DFT results

Task: estimate the r²SCAN+D3(BJ) result for Nb2ZrSe4Te2 in P-3m1.
Answer: density 6.314 g/cm^3, average nearest-neighbor distance 2.672 angstrom, cell parameter a 3.652 angstrom, cell parameter along the c axis 19.31 angstrom and mean Nb-site bond distance (CN = 6) 2.710 angstrom

Task: estimate the PBEsol result for LaAuGa in P6_3/mmc, No. 194.
Answer: density 9.864 g/cm^3, average nearest-neighbor distance 2.849 angstrom, cell parameter a 4.591 angstrom, cell parameter along the c axis 7.480 angstrom and mean Ga-site bond distance (CN = 3) 2.651 angstrom

Task: estimate the r2SCAN result for GaBSbAs in Pmm2.
Answer: density 5.597 g/cm^3, average nearest-neighbor distance 2.294 angstrom, cell parameter a 3.811 angstrom, b 3.854 angstrom, cell parameter along the c axis 5.600 angstrom and mean Sb-site bond distance (CN = 4) 2.439 angstrom

Task: estimate the r2SCAN result for MoCo5 in Cmmm, No. 65.
Answer: density 9.525 g/cm^3, average nearest-neighbor distance 2.466 angstrom, cell parameter a 3.521 angstrom, b 10.94 angstrom, cell parameter along the c axis 3.536 angstrom and mean Mo-site bond distance (CN = 12) 2.551 angstrom

Q: What does r2SCAN give for Cu5Li4 in I4/mmm, No. 139?
A: The density is 5.116 g/cm^3, the average nearest-neighbor distance is 2.499 angstrom, the cell parameter a is 7.833 angstrom, the cell parameter along the c axis is 3.655 angstrom and the mean Cu-site bond distance (CN = 12) is 2.574 angstrom.

Q: What does r2SCAN give for Ru3Cu in Pmm2?
A: The density is 11.54 g/cm^3, the average nearest-neighbor distance is 2.587 angstrom, the cell parameter a is 2.702 angstrom, the b is 4.226 angstrom, the cell parameter along the c axis is 4.622 angstrom and the mean Cu-site bond distance (CN = 12) is 2.647 angstrom.

Task: estimate the HSE06 result for CsGaCdCl6 in P312, No. 149.
Answer: density 2.994 g/cm^3, average nearest-neighbor distance 2.536 angstrom, cell parameter a 6.597 angstrom, cell parameter along the c axis 7.765 angstrom and mean Ga-site bond distance (CN = 6) 2.384 angstrom

Q: What does HSE06 give for SiSe2 in C2/c?
A: The density is 3.964 g/cm^3, the average nearest-neighbor distance is 2.275 angstrom, the cell parameter a is 9.249 angstrom, the b is 16.48 angstrom, the cell parameter along the c axis is 9.339 angstrom and the conventional unit cell angle β is 118.8 °.
Measurements on SiSe2 (phase not stated) find a density of 3.665 g/cm³.

Q: What does r2SCAN give for Fr2Pt2Br3Cl3 in R-3m, No. 166?
A: The density is 7.080 g/cm^3, the average nearest-neighbor distance is 2.794 angstrom, the cell parameter a is 7.323 angstrom, the cell parameter along the c axis is 17.91 angstrom and the mean Pt-site bond distance (CN = 6) is 2.588 angstrom.

Task: estimate the HSE06 result for BaSeP2O8 in C2/m, No. 12.
Answer: density 4.017 g/cm^3, average nearest-neighbor distance 1.668 angstrom, cell parameter a 8.165 angstrom, b 5.227 angstrom, cell parameter along the c axis 7.896 angstrom and conventional unit cell angle β 94.66 °

Task: estimate the r2SCAN result for VCoGe in P42/mmc.
Answer: density 7.222 g/cm^3 and average nearest-neighbor distance 2.390 angstrom

Task: estimate the PBEsol result for Cd2MgS3 in Cc, No. 9.
Answer: density 3.983 g/cm^3, average nearest-neighbor distance 2.470 angstrom, cell parameter a 7.063 angstrom, b 12.23 angstrom, cell parameter along the c axis 7.074 angstrom and conventional unit cell angle β 109.5 °

Q: What does r2SCAN give for W3MoN4 in Fmm2, No. 42?
A: The density is 14.28 g/cm^3, the average nearest-neighbor distance is 2.177 angstrom, the cell parameter a is 5.723 angstrom, the b is 11.53 angstrom and the cell parameter along the c axis is 9.921 angstrom.

Q: What does r2SCAN give for Ga5Sb2AsS3 in Pmm2, No. 25?
A: The density is 4.472 g/cm^3, the average nearest-neighbor distance is 2.361 angstrom, the cell parameter a is 4.027 angstrom, the b is 12.07 angstrom, the cell parameter along the c axis is 5.828 angstrom and the S-site bond distance averaged over the first neighbor shell is 2.340 angstrom.

Q: What does r2SCAN give for KLiSn4Cl10 in I422, No. 97?
A: The density is 3.372 g/cm^3, the average nearest-neighbor distance is 2.706 angstrom, the cell parameter a is 7.873 angstrom, the cell parameter along the c axis is 13.91 angstrom and the Cl-site bond distance averaged over the first neighbor shell is 2.810 angstrom.

Task: estimate the r2SCAN result for Nb4Ru4CN3 in Amm2, No. 38.
Answer: density 9.543 g/cm^3 and average nearest-neighbor distance 2.091 angstrom

Task: estimate the PBEsol result for MnFePtCo in Imm2, No. 44.
Answer: density 12.77 g/cm^3, average nearest-neighbor distance 2.533 angstrom, cell parameter a 3.584 angstrom, b 3.630 angstrom, cell parameter along the c axis 7.290 angstrom and mean Co-site bond distance (CN = 12) 2.560 angstrom

Task: estimate the r2SCAN result for Al2Ni in Pnma, No. 62.
Answer: density 4.774 g/cm^3, average nearest-neighbor distance 2.446 angstrom, cell parameter a 5.096 angstrom, b 3.975 angstrom, cell parameter along the c axis 7.738 angstrom and mean Al-site bond distance (CN = 12) 2.685 angstrom

Task: estimate the r²SCAN+D3(BJ) result for VMo3S7Se in P3m1, No. 156.
Answer: density 4.916 g/cm^3, average nearest-neighbor distance 2.399 angstrom, cell parameter a 3.185 angstrom, cell parameter along the c axis 24.69 angstrom and mean V-site bond distance (CN = 6) 2.357 angstrom

Task: estimate the r2SCAN result for RbPdAu3C6N6 in P312, No. 149.
Answer: density 4.697 g/cm^3, average nearest-neighbor distance 1.478 angstrom, cell parameter a 6.973 angstrom, cell parameter along the c axis 7.883 angstrom and mean Rb-site bond distance (CN = 6) 3.001 angstrom

Task: estimate the r2SCAN result for Ni2Pd2Au3In2 in P1, No. 1 (atomic ordering with P1 symmetry).
Answer: density 13.38 g/cm^3, average nearest-neighbor distance 2.697 angstrom, cell parameter a 4.653 angstrom, b 7.488 angstrom and cell parameter along the c axis 8.932 angstrom

Task: estimate the PBEsol result for fcc Ni.
Answer: density 9.359 g/cm^3, average nearest-neighbor distance 2.451 angstrom, cell parameter a 3.467 angstrom and mean Ni-site bond distance (CN = 12) 2.451 angstrom
Measurements on Ni (Fm-3m) find a density of 8.902 g/cm³ (99.95% pure) and a = 3.54 Å (fcc, X-ray diffraction).

Q: What does PBEsol give for KRuBi2O6 in R3, No. 146?
A: The density is 7.234 g/cm^3, the average nearest-neighbor distance is 2.083 angstrom, the cell parameter a is 5.766 angstrom, the cell parameter along the c axis is 15.64 angstrom and the mean K-site bond distance (CN = 6) is 2.713 angstrom.

Task: estimate the HSE06 result for LiZn2AlSe4 in I-4, No. 82.
Answer: density 4.343 g/cm^3, average nearest-neighbor distance 2.433 angstrom, cell parameter a 5.666 angstrom, cell parameter along the c axis 11.45 angstrom and mean Zn-site bond distance (CN = 4) 2.476 angstrom